First-principles data

crystal	space group	method	remark	energy of mixing from MgBr2 and MgCl2 in the P-3m1 structure [meV/atom]
Mg$_{2}$BrCl$_{3}$	Cm, no. 8	RPBE+D3	doubtful: it includes the strain energy of another functional's geometry	6.292